First-principles data

Within MACE-MPA-0 (machine-learned potential), Ca₃Mg₂Ga₄ in C2/m, no. 12 is found to have a lowest optical phonon frequency at Γ (imaginary shown as negative) of 54.25 1/cm. In₂SbTe in P4/mmm, no. 123 was studied in r²SCAN, where its electronic density of states near the Fermi level (within about 0.4 eV) equals 0.346 states/eV per atom. Fe2Pd3Pt3 in Fmmm was studied in GGA-PBEsol (remark: not the ground state), where its formation energy per atom equals -0.14 eV/atom. A neutral La vacancy in LaScAl₂ in Fm3̄m, no. 225 (32 atoms per supercell, pure elements as reference) was studied in BLYP (remark: doubtful: it includes the strain energy of another functional's geometry), where its E_form equals -0.33 eV. Within M11-L, Cu7Ag in P-6m2 is found to have an electronic density of states near the Fermi level (within about 0.4 eV) of 0.283 states/eV per atom. Within SevenNet-0 (machine-learned potential), the (110) facet of V₂WRh in P4/mmm, no. 123 (8.6 Å thick film) is found to have a specific surface energy of 2.47 J/m^2. The (101) facet of Sc₃Rh₂Pt in P4/mmm, no. 123 (9.1 Å thick film) was studied in HSE (remark: doubtful: it includes the strain energy of another functional's geometry), where its specific surface energy equals 1.89 J/m^2. Within rVV10, SnS₂ in R3̄m, no. 166 is found to have an electron effective mass m* of 0.42 mₑ. Substitutional Nb on the Hf site in Hf₄RuRh₃ in I4/mmm, no. 139 (on 1 of 16 sublattice sites) was studied in r²SCAN, where its lattice constant a equals 4.513 Å, its lattice parameter c equals 13.39 Å, its ⟨d⟩ from the doped site to its 14 NNs equals 2.995 Å and its ΔV_atom/V_atom equals -0.391 %. Within mBEEF, Zr₃RuZn₂ in P4/mmm, no. 123 is found to have a theoretical electronic band gap of 0.00 eV. Within N12, the (110) facet of Sc₂CrF₈ in C2/m, no. 12 (15.3 Å thick film) is found to have a net magnetic moment μ of 0.36 μ_B/atom. Within r2SCAN+rVV10, substitutional Te on the Se site (site 2 of 5) in Zr₂Sn₂S₃Se₅ in P3m1, no. 156 (on 1 of 20 sublattice sites) is found to have a lattice constant a of 3.763 Å, a ⟨d⟩ from the doped site to its 3 NNs of 2.891 Å and a ΔV_atom/V_atom of 0.968 %. Within optB88-vdW, the (100) facet of SrMn₂C₂ in I4/mmm, no. 139 (3.5 Å thick film) is found to have a net magnetic moment μ of 0.45 μ_B/atom. Within r²SCAN, InBi₃S₂SeTe₃ in Imm2, no. 44 is found to have an average nearest-neighbor distance around Bi (CN = 6) of 3.141 Å. Within r²SCAN, a slab model of the (101̄0) surface of Zr₃Ir₂PdAl₃ (roughly 12 angstroms thick, using the ordered phase's crystallographic axes, outermost zirconium atoms replaced by hafnium) is found to have a work function of 4.18 eV. Within sX-LDA, the (112̄0) facet of InAu₂Sb in P6̄m2, no. 187 (4.3 Å thick film) is found to have a work function of 4.58 eV. Bi substituting for Sn in MnCo2Sn in Fm-3m (1 in 8) was studied in r²SCAN, where its electronic density of states near the Fermi level (within about 0.4 eV) equals 0.501 states/eV per atom, its spin polarization ratio near the Fermi energy equals 4.70 % and its largest local magnetic moment (spin contribution) equals 3.505 μ_B. The (10-10) surface of Mg6RhBi2 in P-62m (21.1 Å film) was studied in HSE03, where its work function equals 3.77 eV. Within r²SCAN, ZrTi₂N₄ in Cmcm, no. 63 is found to have a lattice constant a of 2.980 Å, a b of 9.777 Å and a lattice parameter c of 9.972 Å. Within GGA-PBEsol, substitutional Mn on the Au site in Rb₄Au₂SbBi in Amm2, no. 38 (on 1 of 8 sublattice sites) is found to have a net spin magnetization integrated over the cell of 4 μ_B and a largest local magnetic moment (spin contribution) of 3.854 μ_B. Within DFT-LDA, a freestanding sheet of ordered GaTe₀.₃₇₅Se₀.₆₂₅ in Cm, no. 8 (1 monolayer) (remark: doubtful) is found to have an IP of 5.63 eV. Substitutional W on the Ta site (site 3 of 3) in Ta₃Nb₅C₆Si₂ in P3m1, no. 156 (16.7% W substitution) was studied in HSE, where its electronic density of states near the Fermi level (within about 0.4 eV) equals 0.307 states/eV per atom. A neutral Se vacancy in Ba₃SSe₂ in P3̄m1, no. 164 (24-atom simulation cell) was studied in r²SCAN (remark: doubtful: the moment doesn't fit the electron count, so bands are partly filled on this k-mesh), where its net spin magnetization integrated over the cell equals 1.087 μ_B and its largest local magnetic moment (spin contribution) equals 0.014 μ_B. A neutral P vacancy (site 1 of 2) in ordered AlP₀.₄Sb₀.₆ in R3m, no. 160 (70-atom simulation cell) was studied in r²SCAN, where its theoretical widest DOS gap near the Fermi level EF equals 0.595 eV and its theoretical electronic gap between occupied and empty levels equals 0.000 eV.